Computed values

At the transition-state theory on optB88-vdW//r2SCAN+rVV10 level, (cyclopentadienyl)tris(dimethylamido)hafnium adsorbed on a full inhibitor layer of 1,3-dimethylimidazol-2-ylidene (bound by IMe → C5H7N2* + ½ H2; 3.4 per nm²), less one molecule per cell, on pristine Cu(111) (A = 1.48 nm² per cell) (remark: not checked against measurements; with estimated vibrations) shows a Arrhenius activation energy of molecular desorption (250 °C) of 1.01 eV, a log10 of the rate constant of molecular desorption in s⁻¹ (150 °C) of 7.1, a log10 of the rate constant of molecular desorption in s⁻¹ (250 °C) of 9.4 and a log10 of the rate constant of molecular desorption in s⁻¹ (350 °C) of 11.0.
At the transition-state theory on r2SCAN+rVV10 level, the reaction Ru(tmm)(CO)3 → Ru(tmm)(CO)2* + CO (Ru(tmm)(CO)3 = tricarbonyl(trimethylenemethane)ruthenium) on β-Si₃N₄(0001) with 6.0 OH/nm² and 6.0 NH/nm² (lateral cell area 1.50 nm², under 10 Pa of gas) (remark: not checked against measurements; the slab has a lower form; with estimated vibrations) shows a Arrhenius activation energy of desorption of the gaseous product (250 °C) of 0.19 eV, a log10 of the prefactor of desorption of the gaseous product in s⁻¹ (250 °C) of 13.5 and a log10 of the rate constant of desorption of the gaseous product in s⁻¹ (250 °C) of 11.7.
According to r2SCAN-D4//PBE0-D3(BJ), the gas-phase reaction Nb(NtBu)H3 → Nb(NtBu)H2 + H (remark: not checked against measurements) has a bond dissociation enthalpy at 298 K of 293.1 kJ/mol.
At the rev-vdW-DF2 level, the reaction Ir(MeCp)(cod)* → Ir(cod)* + (MeCp)* on Ir(111) precovered with 0.6 (MeCp) per nm² (1.61 nm² cell, cod: 1,5-cyclooctadiene) (remark: this method missed its lab check on clean surfaces' barriers; the saddle is mainly another motion than the bond's breaking; it binds differently on the clean surface; the clean surface's value is doubtful) shows an energy of the transition state less that on the clean surface, both relative to the gas of 0.33 eV.
According to DD-PBE0, O-site N in amorphous In-Zn mixed oxide ([In]:[Zn] = 2:1) (O site, d(O–Zn) = 1.94, 2.03 Å and d(O–In) = 2.19, 2.20 Å in the pristine structure) (remark: a learned potential made the glass; not checked against measurements, and a related check on crystals missed; a single hole may be bound too weakly; one site in one model) has a transition level below conduction band (+1/0) of 0.69 eV, a transition level below conduction band (0/-1) of 0.84 eV, a transition level above valence band (+1/0) of 1.85 eV and a transition level above valence band (0/-1) of 1.71 eV.
At the hybrid DFT (HSE06) level, the complex formed by Ga on the Zn site and an In vacancy (Ga_Zn–V_In) in IGZO [P2/m] (Ga and Zn ordered in rows, charge -1, spin 1/2, on the In site with 6 O at a mean 2.19 Å, about Cs symmetry, nucleus: Ga with 5 O at 1.85 to 2.17 Å, 4.63 Å from the atom with the most spin, mean of 2 alike) shows a quadrupole coupling eQVzz/h of ⁶⁹Ga of -15.4 MHz, a field-gradient asymmetry η of 0.85 and a net spin on the atom (in its Voronoi cell) of 0.000 electrons.
According to binary-encounter-Bethe (BEB) theory on Hartree-Fock orbitals with an ωB97M-V threshold, gaseous RuI2(CO)3 (name: tricarbonyldiiodoruthenium) (remark: not checked against measurements; its ionization threshold is unsure; Hartree-Fock's electronic state may differ from DFT's) has a total electron-impact ionization cross section at 10 eV of 0.468 Å², a total electron-impact ionization cross section at 12 eV of 2.30 Å², a total electron-impact ionization cross section at 15 eV of 5.25 Å², a total electron-impact ionization cross section at 20 eV of 9.41 Å², a total electron-impact ionization cross section at 30 eV of 15.7 Å² and a total electron-impact ionization cross section at 50 eV of 20.5 Å².
At the r2SCAN on HSE06 geometries level, a vacancy of As next to interstitial H in zinc-blende GaAs [F-43m] (charge +1, spin 1/2, about Cs symmetry, nucleus: Ga with 4 As at 2.45 to 2.46 Å, 4.08 Å from the atom with the most spin) (remark: this charge is never the stable one; the isotropic part lacks core polarization; in a test radical the isotropic part was over 25% off the all-electron value) shows an isotropic ⁶⁹Ga hyperfine coupling a of 105 MHz and an axial ⁶⁹Ga hyperfine coupling b (A∥ = a + 2b) of 6.95 MHz.
According to rev-vdW-DF2, Si-terminated TaSi₂(10-12) with an adlayer of F atoms (in-plane cell area 1.53 nm²) (remark: the surface itself rearranges; at best metastable in rev-vdW-DF2; may be far too high, as forms that rebuild the surface were set aside) has a work function (21.0 per nm²) of 6.74 eV and a mean Bader charge per adsorbate (21.0 per nm²) of -0.84 e.
According to PBE0-D3(BJ)//ωB97X-D3(BJ), gas-phase SiCl⁺ production via e⁻ + Si(SiCl₃)Cl → SiCl⁺ + SiCl₃ + 2e⁻ (remark: not checked against measurements) has a thermochemical threshold energy at 0 K of 9.93 eV.
At the B2GP-PLYP-D3(BJ)//ωB97X-D3(BJ) level, gaseous WF5(NHMe) (name: pentafluoro(methylamido)tungsten) (remark: not checked against measurements; the ion is at best metastable) shows an adiabatic ionization energy of 9.67 eV.
According to ωB97M-V//r2SCAN+rVV10, (cyclopentadienyl)tris(dimethylamido)hafnium adsorbed on a full inhibitor layer of butanoic acid (bound by nPrCOOH + OH* → C4H7O2* + H2O; 3.4 per nm²) on amorphous SiO2 with 4.1 OH per nm² (1.45 nm² cell) (remark: not checked against measurements; one patch of a glass that a learned potential made; the slab has a lower form) has a molecular adsorption energy (negative if bound) of -0.97 eV.